Simulation summary

Within r²SCAN, Rb2WO2F4 in C2/m is found to have a mean Rb-site bond distance (CN = 12) of 3.060 Å.